Al1 In1 Nb6 (111) surface [Pm-3, no. 200]
functional: DFT-r2SCAN
vacuum work function: 3.86 eV

Gd3Pt4Zn4 [Immm], (121) surface
functional: DFT-r2SCAN
vacuum work function: 3.86 eV

Ni2 Rh1 Zr1 (001) surface [Cmcm, no. 63]
functional: DFT-r2SCAN
vacuum work function: 4.48 eV

Ge3 Ti3 V2 (11-22) surface [P6_3/mcm, no. 193]
functional: DFT-r2SCAN
vacuum work function: 4.17 eV

Hf1 N3 Zr5 (131) surface [Cmmm, no. 65]
functional: DFT-r2SCAN
vacuum work function: 3.08 eV

RhBiSb [P21/c], (100) surface
functional: DFT-r2SCAN
vacuum work function: 4.46 eV

Al3 Fe8 (10-11) surface [R-3m, no. 166]
functional: DFT-r2SCAN
vacuum work function: 4.06 eV

Ag2 Ga5 Mg4 (10-1) surface [P2/m, no. 10]
functional: DFT-r2SCAN
vacuum work function: 4.32 eV

C1 Ge2 Mo2 Th1 (112) surface [P4/mbm, no. 127]
functional: r2SCAN+rVV10
vacuum work function: 4.11 eV

Rh2 Th5 (30-1) surface [C2/c, no. 15]
functional: DFT-r2SCAN
vacuum work function: 3.14 eV

Al4 Co1 (100) surface [Imma, no. 74], no spin
functional: DFT-r2SCAN
vacuum work function: 4.52 eV

Ru2 Ta1 (110) surface [Pnma, no. 62]
functional: DFT-r2SCAN
vacuum work function: 4.21 eV

B2 YIn [Pm-3m], (110) surface
functional: DFT-r2SCAN
vacuum work function: 3.67 eV

W2Mo3 [I4/mmm], (114) surface
functional: DFT-r2SCAN
vacuum work function: 3.99 eV

S1 Sb1 Sc3 (101) surface [Pnma, no. 62]
functional: r2SCAN+rVV10
vacuum work function: 3.22 eV

Hf1 Ni2 (103) surface [I4/mmm, no. 139], no spin
functional: DFT-r2SCAN
vacuum work function: 4.06 eV

Ba2Al7Si [P-4m2], (111) surface
functional: DFT-r2SCAN
vacuum work function: 3.62 eV

TlPb2Se3 [Immm], (010) surface
functional: r2SCAN+rVV10
vacuum work function: 4.74 eV

Fe6 Ga6 Y1 (011) surface [Immm, no. 71]
functional: DFT-r2SCAN
vacuum work function: 4.23 eV

Sc2W3Si4 [Pnma], (011) surface
functional: DFT-r2SCAN
vacuum work function: 4.27 eV

Ti2CuSi2 [P4/mbm], (211) surface
functional: DFT-r2SCAN
vacuum work function: 4.28 eV

YAg2 [I4/mmm], (001) surface
functional: r2SCAN+rVV10
vacuum work function: 4.43 eV

B2 Mo2 Os1 (031) surface [Pnnm, no. 58]
functional: DFT-r2SCAN
vacuum work function: 4.92 eV

marcasite-type RuN2 (101) surface
functional: DFT-r2SCAN
vacuum work function: 3.90 eV

Ni3 W1 (100) surface [Pmmn, no. 59], no spin
functional: r2SCAN+rVV10
vacuum work function: 5.28 eV

C40 NbSi2 (0001) surface
functional: DFT-r2SCAN
vacuum work function: 4.03 eV
experiment: NbSi2 (P6222): work function = 4.18 eV (298 K)

Au1 Si1 (311) surface [Pnma, no. 62]
functional: r2SCAN+rVV10
vacuum work function: 4.89 eV

TbZn2Ga2 [I4/mmm], (102) surface
functional: DFT-r2SCAN
vacuum work function: 4.16 eV

Al2 Cu1 V1 (102) surface [P4/mmm, no. 123]
functional: r2SCAN+rVV10
vacuum work function: 4.62 eV

Fe4 Ga1 Mn1 (1-11) surface [P-1, no. 2]
functional: DFT-r2SCAN
vacuum work function: 4.06 eV

Y6C2N [C2/m], (40-1) surface
functional: DFT (LDA)
vacuum work function: 3.34 eV

Ga2 Pd3 Y1 (20-21) surface [P6/mmm, no. 191]
functional: DFT-r2SCAN
vacuum work function: 4.14 eV